DFT results

When the initial uptake of tricarbonyl(trimethylenemethane)ruthenium after the inhibitor (dimethylamino)trimethylsilane (100 Pa; a full layer wherever it stays) on bare (100) face of TiN vs. amorphous SiO₂ with 4.1 OH per nm² (precursor at 10 Pa) is calculated with transition-state theory on optB88-vdW//r2SCAN+rVV10 (no better than guessing on published processes) (remark: r2SCAN+rVV10 missed its lab check on sticking probabilities; first steps on ideal surfaces, not a film's selectivity; one patch of a glass that a learned potential made; the limits are for a further step that takes 1 s or no time; the reference surface relaxed to a lower form; the slab has a lower form; this approach missed its lab check on selectivity; uptake on SiO2 is rough), the lower limit of log10 of the uptake rate on TiN(100) over that on SiO₂ at 150 °C is 30.1, the lower limit of log10 of the uptake rate on TiN(100) over that on SiO₂ at 250 °C is 22.1, the upper limit of log10 of the uptake rate on TiN(100) over that on SiO₂ at 150 °C is 36.4 and the upper limit of log10 of the uptake rate on TiN(100) over that on SiO₂ at 250 °C is 30.9.